First-principles data

According to rev-vdW-DF2, AlCl3 on Cp-covered Al3Sc(111) (mixed Al/Sc termination, initially 3.0 Cp ligands per nm²) (periodic surface cell of 2.03 square nanometres) (remark: the surface itself rearranges; may include a further rebuilding of the surface) has a shortest bond from adsorbate Al to surface Al of 2.79 angstrom, a nearest surface Sc distance from adsorbate Al of 3.02 angstrom, a nearest surface Sc distance from adsorbate Cl of 2.63 angstrom and a length of the longest Al-Cl bond within the adsorbed species of 2.28 angstrom.